Calculations on a (010)-oriented surface of Zr₂CrN₃ [Immm] (9.0 Å thick layer) with DFT (PBEsol) yield a DOS within ~0.2 eV of EF of 0.265 states/eV per atom and a largest atomic spin magnetic moment of 2.569 μB.

Calculations on MgLuAlO₄ [R3m] with hybrid DFT (HSE06) yield a calculated Eg of 5.5 eV.

With DFT (r2SCAN), we obtain for Ga₄Al₂P₅As [P3m1] a unit-cell parameter a of 3.872 angstrom and a lattice parameter c of 19.15 angstrom.

With DFT-LDA, we obtain for a (001) film of NiPt (~8 Å thick, outermost Ni replaced by Ru) (remark: doubtful) a DOS within ~0.2 eV of EF of 1.912 states/eV per atom.

Calculations on bismuth incorporated on the tin sublattice in TaSnSe₂ [P6̄m2] (1 of 9 replaced) with optB88-vdW (remark: doubtful: it includes the strain energy of another functional's geometry) yield a substitution energy of 0.0 eV.

With HSEsol, we obtain for Mg5Zr2Ta2 [Immm] a volume per atom of 21 A^3/atom.

With DFT (r2SCAN), we obtain for Zr₄Co₇Ge₃Si₃ [R3m] a unit-cell parameter a of 10.97 angstrom and a lattice parameter c of 6.730 angstrom.

Calculations on a (010)-oriented surface of Rh₆NiAl₅ [Cmmm] (12.6 Å thick layer) with HISS (remark: doubtful: it includes the strain energy of another functional's geometry) yield a surface energy per unit area of 2.3 J m⁻².